Calculated properties

Task: estimate the SevenNet-l3i5+D3(BJ) (machine-learned potential) result for barium zirconium lead oxide (Ba<sub>2</sub>ZrPbO<sub>6</sub>) [I4/m].
Answer: average volume per atom 16 Å^3/atom